First-principles data

scheelite-type LiScF4, (0 0 1) surface, film thickness 7.5 Å; DFT-HSE06; E_vac − E_CBM: 2.3 eV
BaLa2SnO6 [P21/c], (0 0 1) surface, film thickness 8.7 Å; DFT-HSE06; E_vac − E_CBM: 0.9 eV
K3OBr [P4/mbm], (100) surface, 10.9 Å film; r²SCAN+D4; E_vac − E_CBM: 0.6 eV
Sr2ZrTiO6 [I4/m], (1 0 0) surface, film thickness 11.2 Å; DFT-HSE06; E_vac − E_CBM: 2.6 eV
CsK2At3 [P-3m1], (10-10) surface, film thickness 18.1 Å; SCAN+rVV10; E_vac − E_CBM: 2.0 eV
fergusonite LuNbO4, (0 1 0) surface, film thickness 10.8 Å; HISS+SOC; E_vac − E_CBM: 3.1 eV
KNaGe2As2, (11-20) thin film, around 8 angstroms thick, outermost sodium swapped out for indium; DFT-HSE06; E_vac − E_CBM: 2.6 eV
Tl2S2Te [Cmc21], (1 1 0) surface, film thickness 5.9 Å; DFT-PBEsol; E_vac − E_CBM: 3.4 eV
Hf4S5SeTe2 [Pm], nanosheet, 1 monolayer; SCAN+rVV10 (remark: doubtful); E_vac − E_CBM: 4.9 eV
SrZnO2 [Pna21], (0 1 0) surface, film thickness 10.8 Å; vdW-DF-cx; E_vac − E_CBM: 1.6 eV
Rb2ZrCl4Br2 [I4/m], (1 0 1) surface, film thickness 6.0 Å; DFT-HSE06; E_vac − E_CBM: 3.0 eV
Mg2ZrO4 [C2/m], (0 1 0) surface, film thickness 6.6 Å; DFT-r2SCAN; E_vac − E_CBM: 1.8 eV
In5P2As3 [I-4m2], (1 0 0) surface, film thickness 6.4 Å; r²SCAN+D4; E_vac − E_CBM: 4.4 eV
NaLiBe2P2 [P-3m1], (11-20) surface, film thickness 3.6 Å; DFT (LDA); E_vac − E_CBM: 2.6 eV
MgCdS2 [Pna21], (010) surface, 8.1 Å film; TPSS; E_vac − E_CBM: 3.6 eV
Mn2SnF6 [P-31m], (11-20) surface, 5.5 Å film; r²SCAN+rVV10; E_vac − E_CBM: 2.5 eV
IrSF [P3m1], nanosheet, layer count 2; HISS (remark: doubtful); E_vac − E_CBM: 3.6 eV
In5P3Sb2 [C2], (1 0 0) surface, film thickness 9.7 Å; DFT-r2SCAN; E_vac − E_CBM: 3.3 eV
Sr2AgO2Br [R-3m], (11-20) surface, film thickness 4.0 Å; r²SCAN+D3(BJ); E_vac − E_CBM: 1.4 eV
SnS2, nanosheet; DFT-r2SCAN; E_vac − E_CBM: 5.1 eV
Rb2MgZn2Se4 [C2/m], (010) surface, 6.0 Å film; HISS; E_vac − E_CBM: 2.6 eV
In4AlSb5 [I-4m2], (1 0 0) surface, film thickness 6.9 Å; HISS; E_vac − E_CBM: 4.4 eV
HgZnSeTe [Pmn21], (1 0 0) surface, film thickness 4.3 Å; TM; E_vac − E_CBM: 3.6 eV
Ba3Cu2O5, (010) thin film, thickness: approx. 8 Å, indexing: ordered cell, substitution: Sr for outermost Ba; HSEsol; E_vac − E_CBM: 3.0 eV